First-principles data

Q: What does r²SCAN give for ThSi2-type YSi2 (space group I41/amd) (+1.5% uniaxial strain along [100])?
A: The lattice constant c is 14.43 Å, the density is 4.171 g/cm³, the mean distance to the nearest neighbour is 2.586 Å, the shortest distance from Si to its first shell of neighbours is 2.344 Å, the longest distance from Si to its first shell of neighbours is 2.385 Å and the mean transverse strain is -0.550 %.
Measurements on unstrained YSi2 (alpha-ThSi2 type, I41/amd) find a = 4.04, c = 13.42 Å. Measurements on unstrained YSi2 (tetragonal, I41/amd) find a density of 4.39 g/cm³ (theoretical density).

Q: What does DFT-LDA give for tetragonal AlBAs2 (space group P-4m2) (+1.5% biaxial strain in the (001) plane)?
A: The calculated band gap is 0.4 eV.

Task: estimate the DD-RSH-CAM result for rhombohedral CdCN2 (cadmium carbodiimide) (space group R-3m) (+0.8% biaxial strain in the (11-20) plane).
Answer: calculated band gap 4.4 eV

Task: estimate the r2SCAN+D3(BJ) result for monoclinic hafnium tin oxide HfSn3O8 (space group P2/m).
Answer: volume 12 Å³/atom

Task: estimate the r²SCAN result for orthorhombic CrC (chromium monocarbide) (space group Cmcm) (remark: without LO-TO splitting).
Answer: top optical phonon 655 cm-1

Task: estimate the GGA-PBEsol result for Ag3AsSe4 (space group P-43m).
Answer: volume 25 Å³/atom

Task: estimate the HSE result for SnCSi6 (space group P-42m).
Answer: volume 19 Å³/atom

Task: estimate the LDA+SOC result for chalcopyrite magnesium germanium diphosphide (at 1.5 GPa).
Answer: lowest optical phonon at the zone centre (negative if imaginary) 95.16 cm⁻¹